Zr substituting for Y in YCu2O4 (I41/a) (1 in 4) was studied in PBEsol+SOC, where its electronic density of states near the Fermi level (within about 0.4 eV) equals 0.395 states/eV per atom, its total spin magnetic moment of the cell equals 4.279 μB, its largest local magnetic moment (spin contribution) equals 0.331 μB and its max. abs. orbital moment on a single atom equals 0.015 μB.
Pt substituting for V in VCo3 (Pm-3m) (1 in 8) was studied in r2SCAN, where its electronic density of states near the Fermi level (within about 0.4 eV) equals 1.043 states/eV per atom.
Within BEEF-vdW, a neutral missing nitrogen atom in Sr2PtNSb (P4/mmm) (30-atom supercell) is found to have an electronic density of states near the Fermi level (within about 0.4 eV) of 0.402 states/eV per atom.
In substituting for Au in BaMg2AuSi (I4mm) (1 in 5) was studied in PBEsol, where its electronic density of states near the Fermi level (within about 0.4 eV) equals 0.407 states/eV per atom.
A neutral oxygen interstitial defect in Y3Ni2AuIn3 (P31m) (27-atom supercell) was studied in r2SCAN+rVV10, where its electronic density of states near the Fermi level (within about 0.4 eV) equals 0.547 states/eV per atom.
Within HSE06, a neutral missing copper atom (next to 6 Al, 4 Cu and 2 Ni) in NiCu5Al4 (Cm) (30-atom supercell) is found to have an electronic density of states near the Fermi level (within about 0.4 eV) of 0.265 states/eV per atom.
A substitutional niobium impurity at the titanium site (site 3 of 3) in Ti5B6 (Cmmm) (substitution level 1/20) was studied in PBEsol (remark: doubtful: the average over energy may be far from the value at the Fermi level itself, and can even change the other way), where its electronic density of states near the Fermi level (within about 0.4 eV) equals 0.459 states/eV per atom.
Within r2SCAN, BaPd3Ga2 (P6/mmm) is found to have an electronic density of states near the Fermi level (within about 0.4 eV) of 0.299 states/eV per atom.
A neutral cobalt antisite on the aluminum site in Co2AlSi (Fm-3m) (32-atom supercell) was studied in r2SCAN+rVV10, where its electronic density of states near the Fermi level (within about 0.4 eV) equals 0.283 states/eV per atom, its degree of spin polarisation around E_F equals 36.65 %, its total spin magnetic moment of the cell equals 14 μB and its largest local magnetic moment (spin contribution) equals 2.212 μB.
Ti2Sn3Se10 (P-1) was studied in MS-PBEl, where its electronic density of states near the Fermi level (within about 0.4 eV) equals 0.350 states/eV per atom.
Within optB88-vdW, O substituting for N (site 2 of 5) in Hf3Ti4C2N5 (R3m) (20% O) (remark: doubtful: the average over energy may be far from the value at the Fermi level itself, and can even change the other way) is found to have an electronic density of states near the Fermi level (within about 0.4 eV) of 0.365 states/eV per atom.
A neutral missing aluminum atom (site 3 of 5) in Ba2MgAl7 (P-4m2) (30-atom supercell) was studied in HSEsol+SOC, where its electronic density of states near the Fermi level (within about 0.4 eV) equals 0.256 states/eV per atom.
Within r2SCAN, a neutral missing calcium atom (16-fold site) in Ca3Ag2Al7 (R-3m) (48-atom supercell) is found to have an electronic density of states near the Fermi level (within about 0.4 eV) of 0.376 states/eV per atom.
A substitutional nickel impurity at the titanium site in spinel MgTi2O4 (dopant: Ni, 12.5%) was studied in LDA, where its electronic density of states near the Fermi level (within about 0.4 eV) equals 0.615 states/eV per atom, its degree of spin polarisation around E_F equals -12.40 %, its total spin magnetic moment of the cell equals 1.487 μB and its largest local magnetic moment (spin contribution) equals 1.280 μB.
A neutral Mg vacancy (next to 8 Au and 6 Mg) in Mg5Au6Ga (C2/m) (24-atom cell) was studied in revTPSS (remark: doubtful), where its electronic density of states near the Fermi level (within about 0.4 eV) equals 0.313 states/eV per atom.
La2RuSi (R3m) was studied in rev-vdW-DF2 (remark: doubtful: the average over energy may be far from the value at the Fermi level itself, and can even change the other way), where its electronic density of states near the Fermi level (within about 0.4 eV) equals 1.032 states/eV per atom.
Within r2SCAN, URh2Si2 (Fmmm) is found to have an electronic density of states near the Fermi level (within about 0.4 eV) of 0.568 states/eV per atom and a largest local magnetic moment (spin contribution) of 2.227 μB. In the lab, URh2Si2 (ThCr2Si2 type, I4/mmm) shows an ordered moment of 2 μB (for U).
Pt2CuZn (I4/mmm) was studied in r2SCAN, where its electronic density of states near the Fermi level (within about 0.4 eV) equals 0.385 states/eV per atom.
A substitutional bismuth impurity at the tin site (site 2 of 3) in La2PdCu3Sn4 (C222) (substitution level 1/12) was studied in PBEsol, where its electronic density of states near the Fermi level (within about 0.4 eV) equals 0.433 states/eV per atom.
Mg4Ni2PdCu (C2/m) was studied in r2SCAN, where its electronic density of states near the Fermi level (within about 0.4 eV) equals 0.446 states/eV per atom and its enthalpy of mixing ΔH_mix from the R-3m end members Mg4Pd3Cu and Mg4Ni3Cu equals 8.502 meV atom⁻¹.
Within PBEsol, FePd8 (I4/mmm) is found to have an electronic density of states near the Fermi level (within about 0.4 eV) of 1.053 states/eV per atom, a degree of spin polarisation around E_F of -15.82 % and a largest local magnetic moment (spin contribution) of 3.346 μB.
Within HSEsol, a neutral As vacancy in RuAsO4 (I41md) (24-atom cell) (remark: doubtful: the run may have ended in a false, metastable or unconverged electronic or spin state) is found to have an electronic density of states near the Fermi level (within about 0.4 eV) of 0.191 states/eV per atom.
A neutral missing aluminum atom in Hf2Ti2Al3 (Cmmm) (28-atom supercell) was studied in HSE06, where its electronic density of states near the Fermi level (within about 0.4 eV) equals 0.462 states/eV per atom.
Within PBEsol, a substitutional palladium impurity at the gold site in Hf3Ir2Au3 (P-62m) (substitution level 1/9) (remark: doubtful) is found to have an electronic density of states near the Fermi level (within about 0.4 eV) of 0.504 states/eV per atom.
A substitutional arsenic impurity at the silicon site (site 2 of 3) in WGeSi (Fmm2) (substitution level 1/12) was studied in PBEsol (remark: doubtful: it relaxed to a cell whose proportions differ from the given one's by over 8%), where its electronic density of states near the Fermi level (within about 0.4 eV) equals 0.220 states/eV per atom.
Cd substituting for Ru in RuSn2 (I4/mcm) (1 in 8) was studied in mBEEF, where its electronic density of states near the Fermi level (within about 0.4 eV) equals 0.483 states/eV per atom.
Within HSE06, a substitutional arsenic impurity at the antimony site (4-fold site) in Ca2IrNi4Sb3 (C222) (substitution level 1/9) is found to have an electronic density of states near the Fermi level (within about 0.4 eV) of 0.598 states/eV per atom.
Within BEEF-vdW, W2Ir9Pd (P4/mmm) is found to have an electronic density of states near the Fermi level (within about 0.4 eV) of 0.721 states/eV per atom.
A neutral missing silver atom (site 2 of 4) in Ag5Cu3 (Cm) (32-atom supercell) was studied in TM, where its electronic density of states near the Fermi level (within about 0.4 eV) equals 0.293 states/eV per atom.
Within r2SCAN, Sn substituting for Zr (site 3 of 3) in HfZr5N5 (P-1) (1 in 15) is found to have an electronic density of states near the Fermi level (within about 0.4 eV) of 0.367 states/eV per atom.
A neutral missing gallium atom (next to 7 Ga, 2 Ni and 2 Sc) in Sc2CoNiGa10 (P4/mmm) (28-atom supercell) was studied in HSE06, where its electronic density of states near the Fermi level (within about 0.4 eV) equals 0.262 states/eV per atom.
A neutral missing niobium atom (site 3 of 3) in Nb5WC2N4 (Imm2) (24-atom supercell) was studied in PBEsol, where its electronic density of states near the Fermi level (within about 0.4 eV) equals 0.381 states/eV per atom.